DFT results

compound & space group & case & method & remark & result \\
\hline
Mo2Se3Te & - & sheet & MS-PBEl & doubtful & CBM depth below vacuum 4.07 eV \\
SrMgGe3 & Cmcm, No. 63 & (001) slab, 8.1 Å thin film & HSEsol & doubtful: it includes the strain energy of another functional's geometry & surface energy 0.74 J m⁻² \\
Sc3Si5 & P1, No. 1 & neutral silicon vacancy (3-fold site), 32-atom cell, Si-rich growth conditions & r²SCAN+D3(BJ) & - & E_form 1.52 eV \\
A15 Mo3Sn & - & substitutional platinum on the molybdenum site, 1 of 24 replaced & r²SCAN+D3(BJ)-ATM+SOC & - & density of states within about 0.4 eV of the Fermi energy 0.595 states/eV per atom \\
BaGa3Si & I4mm & neutral Ba interstitial, 45-atom cell & SOGGA & - & density of states within about 0.4 eV of the Fermi energy 0.352 states/eV per atom \\
CsKZn2As2 & P-3m1 & - & PET-MAD-S 1.6 (machine-learned potential) & - & elastic constant C44 16.33 GPa; ν (Hill average) 0.214; polycrystalline longitudinal sound velocity 3.930 km s⁻¹; polycrystalline shear wave velocity 2.371 km s⁻¹; Debye temperature Θ_D from the average sound velocity 255.9 K \\
VIrCoAl & F-43m, No. 216 & (110) slab, 4.2 Å thin film & DFT-PBEsol & - & mean nearest-neighbour distance 2.365 angstrom; separation of the film's two opposite outermost atomic planes 2.481 angstrom; min. internuclear distance 2.257 angstrom \\
Rb2HfClBr5 & I4mm, No. 107 & neutral antisite bromine on the chlorine sublattice, periodic cell with 36 atoms & DD-r²SCANH & - & calculated maximum gap around the Fermi energy 5.847 eV; calculated energy of the lowest unoccupied state relative to the highest occupied state 5.847 eV \\
MnCoPtGa & F-43m, No. 216 & - & DFT-r2SCAN & - & magnetic moment 1.27 μ_B/atom \\
Zr8In2C3N3 & P-3m1, No. 164 & neutral carbon vacancy (site 1 of 2), 48-atom supercell, elemental reference states & r²SCAN+SOC & doubtful: it includes the strain energy of another functional's geometry & E_form 2.12 eV \\
D022 MoNi3 & I4/mmm & - & DFT-PBEsol & - & lowest optical-branch frequency at the BZ center (negative for an imaginary mode) 197.6 cm-1 \\
MgHfZrAg & P4mm, No. 99 & (110) slab, 11.1 Å thin film & DFT-r2SCAN & - & work function Φ 3.79 eV \\